Calculated properties

Task: estimate the DD-PBE0 + transition-state theory with r²SCAN prefactors result for amorphous indium gallium magnesium oxide (In:Ga:Mg = 1:1:1 in atomic ratio) with interstitial hydrogen (154-atom supercell, sample 3) (remark: a learned potential made the glass; the activation energy is too high, to judge by measurements on In-Ga-Zn oxides).
Answer: log10 D (cm²/s) at 100 °C, q = +1 -21.2, log10 D (cm²/s) at 200 °C, q = +1 -16.9, log10 D (cm²/s) at 300 °C, q = +1 -14.2 and log10 D (cm²/s) at 400 °C, q = +1 -12.2

Q: What does r²SCAN give for P trapped at a vacancy of Zr in ZrN (space group Fm-3m) (P next to 1 N)?
A: The partial charge on phosphorus from Bader analysis is -0.01 e and the volume of the P atom's Bader basin is 15.8 Å³.

Task: estimate the r²SCAN on HSE06 geometries result for the aluminum–zinc complex (Al(In)–Zn(In)) in bixbyite indium oxide (charge 0, spin 1/2, on the In site with 6 O at a mean 2.18 Å and the In site with 6 O at a mean 2.19 Å, about C1 symmetry, nucleus: Zn with 4 O at 2.01 to 2.14 Å, part of the defect, 2.65 Å from the atom with the most spin) (remark: a lower, rearranged state exists).
Answer: zinc-67 nuclear quadrupole coupling constant (NQCC) -20.0 MHz and atomic spin population (Voronoi partitioning) 0.006 electrons

Task: estimate the ωB97X-D3(BJ) result for gaseous InCl2(hfac)⁻ (doublet, anion of: dichloro(hexafluoroacetylacetonato)indium).
Answer: E_ZPE 1.834 eV

Q: What does DLPNO-CCSD(T)/CBS//B3LYP-D4 plus ωB97M-V/SMD solvation give for water attack on cluster-modeled InAs (In(OH)₂(H₂O)-AsH₂) with In-As bond rupture in aqueous solution (no additional explicit H2O molecules, 1 mol/L etchant, hydrolytic route) (remark: this method missed its lab check; the change with temperature is unreliable; the metal has fewer neighbors than in many solids, so may react far more easily than its film; the metal may hold too few waters; ωB97M-V's barriers on metals are below measured ones)?
A: The log10 of the reaction rate per bond in 1/s from the Eyring equation for pure water at 80 °C is -6.5 and the log10 of the reaction rate per bond in 1/s from the Eyring equation for pure water at 160 °C is -3.9.

Q: What does LDA give for a parallel bilayer of WSi2N4 in AbBcBbA AbBcBbA stacking (under -2% biaxial strain, stacking listed bottom to top, anions in uppercase) (remark: not checked against measurements)?
A: The energy relative to AbBcBbA BcCaCcB stacking is 35.65 meV per unit cell and the d_int (distance between the layers' facing atomic planes) is 3.584 Å.

Q: What does r²SCAN give for the bound N–vacancy pair, with the vacancy on the Al site, in trinickel aluminide (Ni₃Al) (space group Pm-3m) (N coordinated by 5 Ni, one Ni_Al antisite, vacancy formation included, N from NH₃ releasing H₂, removed Al referenced to elemental Al) (remark: not checked against measurements; run without spin, though r2SCAN would give the crystal moments)?
A: The solution energy without ZPE correction is 4.19 eV and the dissolution energy including zero-point vibrational energy is 3.79 eV.

Q: What does r²SCAN+rVV10//rev-vdW-DF2 give for the reaction Ni(acac)2(g) + 1/2 Si2Cl6(g) + 9/2 H2(g) → NiSi(s) + 2 CH2CHCHCCH2(g) + 3 HCl(g) + 4 H2O(g) (acac: acetylacetonate) (remark: this method missed its lab check, putting depositions too far uphill)?
A: The electronic energy change of the reaction, ΔE is 4.91 eV, the reaction free energy at 200 °C with each gas at 1 bar is 2.24 eV, the reaction free energy at 300 °C with each gas at 1 bar is 1.64 eV and the reaction free energy at 400 °C with each gas at 1 bar is 1.06 eV.

Task: estimate the HSE06 result for platinum adatom on free-standing single-layer 1T-SnSe₂ (remark: the adatom has sunk in, nearly as a split interstitial; not checked against measurements).
Answer: binding energy of the free neutral atom to the sheet (positive if bound) 4.59 eV

Task: estimate the r²SCAN result for F diffusion along the coincidence interface of Cu(111) with Ru(0001) (13:12 surface cells in registry, relative rotation 16.1°, ruthenium strained by -2.7% and -2.7%) (remark: this method missed its lab check; an idealized interface).
Answer: [-101] diffusion activation energy, migration plus any defect formation 1.42 eV, [1-21] diffusion activation energy, migration plus any defect formation 1.42 eV, activation energy in the easiest direction minus the bulk value 0.32 eV and Qgb,min − Q_bulk + E_seg -0.20 eV

Q: What does r²SCAN+rVV10 give for the band of the O-H stretch of OH bonded to Ga and In (one mode per cell) at the reacting site after the step O-H* + O-AlCl2* → (O)2AlCl* + HCl (earlier: AlCl3 monomer binds at O-H and loses Cl as HCl) on a-InGaZnO₄ terminated by OH at an areal density of 6.9 nm⁻² (1.2 nm² supercell) (remark: not checked against measurements; one small patch, and a learned potential made the glass; other bonds also changed, which the equation doesn't show; the product may have lower forms)?
A: The IR band intensity per simulation cell (electric field along the surface normal) is 23 km/mol.

Q: What does r²SCAN+rVV10//rev-vdW-DF2 give for AlClF₂ on Al-terminated D0₂₃-ZrAl₃(110) (remark: the same calculation in rev-vdW-DF2 missed its lab check on binding energies)?
A: The harmonic-oscillator adsorption free energy at 10 Pa, 200 °C is -1.25 eV, the harmonic-oscillator adsorption free energy at 10 Pa, 300 °C is -0.98 eV and the harmonic-oscillator adsorption free energy at 10 Pa, 400 °C is -0.72 eV.

Task: estimate the r²SCAN molecular dynamics result for one impact of a neutral 25 eV He atom on clean W(100) surface (normal incidence, impact parameters 1.86 and 1.91 Å to two top-layer W atoms, slab at 0 K, depth measured from the topmost host atom, positive inward) (remark: one trajectory, not a mean).
Answer: distance between the projectile and the closest atom at time 276.2 fs 1.71 Å

Q: What does r²SCAN+rVV10 give for wurtzite-structure ZnS with 16.7% of its cation sites occupied by Cd (fully relaxed, single Zn₄₀Cd₈S₄₈ SQS) (remark: not checked against measurements)?
A: The c-axis longitudinal acoustic velocity with piezoelectric stiffening is 5.73 km/s.

Task: estimate the r²SCAN+rVV10 result for the reaction AsH2C(CH3)3(g) → AsHC(CH3)3* + H* (dissociative adsorption; AsHC(CH3)3 goes to the Ga atom and H to the P atom) at two bonded surface atoms (bare Ga and bare P) on clean (110) GaP (1.25 nm² surface cell) (remark: this method missed its lab check on barriers).
Answer: reaction barrier with respect to the adsorbed initial state 1.08 eV, TS energy relative to isolated reactants -0.01 eV and ΔE‡_rev 1.12 eV

Task: estimate the HSE06 result for an O vacancy with 2 N in place of 2 O beside it near the interface of amorphous Al2O3 on β-Ga2O3(-201) (1.1 Å into the amorphous Al2O3 from interface 1) (remark: one site in one model; involves a charge at which two N have bonded as N2 or its anion; the defect moves or rebonds away from this site; this method missed its lab check).
Answer: isotropic 14N hyperfine parameter at the most spin-polarized atom in charge state +3 33.1 MHz